Simulation summary

| formula | space group | case | functional | remark | result |
|---|---|---|---|---|---|
| sodium niobium sulfide NaNbS2 | P-6m2, hexagonal | biaxial ε∥ = -2%, (0001) plane | r2SCAN+D3(BJ) | - | hole effective mass mh* harmonically averaged over directions 0.698 mₑ; E_strain 9.921 meV per atom; average of the two in-plane principal stresses (tension taken as positive) -4.644 GPa |
| C4H3N3 | Pc, monoclinic | under uniaxial strain of +3% in the [001] direction | r2SCAN+D3(BJ)-ATM | - | hole effective mass mh* harmonically averaged over directions 5.326 mₑ; E_strain 1.352 meV per atom; uniaxial tensile stress (negative in compression) 1.292 GPa |
| Ga8P7Sb | I-42m, tetragonal | biaxial ε∥ = -0.8%, (001) plane | DFT (PBEsol) | - | hole effective mass mh* harmonically averaged over directions 0.192 mₑ; E_strain 1.248 meV per atom; average of the two in-plane principal stresses (tension taken as positive) -1.076 GPa |
| Ta2O5 | C2/m | - | mBJ | - | hole effective mass mh* harmonically averaged over directions 1.666 mₑ |
| CsBrF6 | R-3m, rhombohedral | uniaxial ε_[0001] = +3%, ε⊥ = 0 | hybrid DFT (HSE06) | doubtful | hole effective mass mh* harmonically averaged over directions 6.625 mₑ |
| C3H7NO2 | P-1 | - | rVV10 | doubtful: two programs disagree under rVV10 | hole effective mass mh* harmonically averaged over directions 7.609 mₑ |
| CClN | I4mm, tetragonal | external pressure of 1.5 GPa | r2SCAN+D3(BJ) | - | hole effective mass mh* harmonically averaged over directions 1.335 mₑ |
| ZnGaAlS4 | I-4 | -1.2% biaxial strain in the (001) plane | r2SCAN+rVV10 | doubtful | hole effective mass mh* harmonically averaged over directions 0.545 mₑ |